Calculated properties

Q: What does r2SCAN+rVV10 give for iron zirconium bromide (FeZr6Br12) [R-3]?
A: The volume is 27 Å^3/atom.